First-principles data

Crystal, Symmetry, Case, Method, Remark, Result
baddeleyite-type HfO2, -, "Y–vacancy defect pair (Y(Hf)–V(O)), charge 0, spin 1/2, on the O site with 3 Hf at a mean 2.08 Å, about C1 symmetry, nucleus: Hf with 6 O at 2.04 to 2.23 Å, 3.45 Å from the atom with the most spin", r²SCAN on HSE06 geometries, -, net spin on the atom (in its Voronoi cell) 0.206 electrons
zinc-blende SiGe, F-43m, "B on Si's site next to a vacancy of Si, an ordered alloy, charge -1, spin 1, about Cs symmetry, nucleus: Ge with 3 Si at 2.42 Å, with the most spin", HSE06, -, net spin on the atom (in its Voronoi cell) 0.337 electrons; net s spin on the atom (in its PAW sphere) 0.061 electrons; net p spin on the atom (in its PAW sphere) 0.141 electrons; net d spin on the atom (in its PAW sphere) 0.001 electrons
monoclinic ZrO2, P21/c, "vacancy of O next to a vacancy of O, charge +1, spin 1/2, on the O site with 4 Zr at a mean 2.21 Å and the O site with 3 Zr at a mean 2.09 Å, about C1 symmetry, nucleus: Zr with 5 O at 2.03 to 2.23 Å, 3.47 Å from the atom with the most spin", r²SCAN on HSE06 geometries, -, net spin on the atom (in its Voronoi cell) 0.205 electrons
Si, -, "Co interstitial (Co(i)), charge +1, spin 1, about Td symmetry, nucleus: Si with 4 Si at 2.35 to 2.36 Å, 4.52 Å from the atom with the most spin, mean of 12 alike", HSE06, -, net spin on the atom (in its Voronoi cell) 0.006 electrons; net s spin on the atom (in its PAW sphere) 0.001 electrons; net p spin on the atom (in its PAW sphere) 0.002 electrons
4H-SiC, P63mc, "B on C's site next to B on Si's site, 4H polytype, charge -1, spin 1/2, on the hexagonal site of Si and the quasi-cubic site of C, about Cs symmetry, nucleus: Si with 4 C at 1.88 to 1.90 Å, 4.65 Å from the atom with the most spin, mean of 2 alike", r²SCAN on HSE06 geometries, -, net spin on the atom (in its Voronoi cell) 0.020 electrons
β-Si3N4, P6_3/m, "Si–vacancy defect pair (Si(N)–V(N)), charge -3, spin 1/2, on the N site with 3 Si at a mean 1.74 Å and the N site with 3 Si at a mean 1.74 Å, about C1 symmetry, nucleus: Si with 4 N at 1.71 to 1.75 Å, 3.23 Å from the atom with the most spin", DD-PBE0 on HSE06 geometries, -, net spin on the atom (in its Voronoi cell) 0.017 electrons
alpha-quartz SiO2, -, "As–F defect pair (As(Si)–F(O)), charge -1, spin 1/2, about C1 symmetry, nucleus: Si with 4 O at 1.60 to 1.63 Å, 3.0 Å from the atom with the most spin", DD-PBE0 on HSE06 geometries, this charge is never the stable one, net spin on the atom (in its Voronoi cell) 0.002 electrons
GaAs, -, "C interstitial (C(i)), charge 0, spin 1, about Cs symmetry, nucleus: Ga with 1 C at 1.97 Å and 3 As at 2.43 to 2.54 Å, 1.97 Å from the atom with the most spin, the lower in isotropic coupling's size of 2 such", HSE06, -, net spin on the atom (in its Voronoi cell) 0.021 electrons; net s spin on the atom (in its PAW sphere) 0.009 electrons; net p spin on the atom (in its PAW sphere) 0.002 electrons; net d spin on the atom (in its PAW sphere) 0.029 electrons
sinoite (Si2N2O), -, "N vacancy (V(N)), charge -2, spin 1/2, about C1 symmetry, nucleus: Si with 1 O at 1.63 Å and 3 N at 1.72 to 1.74 Å, 5.13 Å from the atom with the most spin", DD-PBE0 on HSE06 geometries, -, net spin on the atom (in its Voronoi cell) 0.010 electrons
α-Al2O3, -, "Zr on the Al site (Zr(Al)), charge -1, spin 1, about C3 symmetry, nucleus: Al with 6 O at 1.84 to 1.97 Å, 4.76 Å from the atom with the most spin, mean of 3 alike", PBEsol on HSE06 geometries, -, net spin on the atom (in its Voronoi cell) 0.003 electrons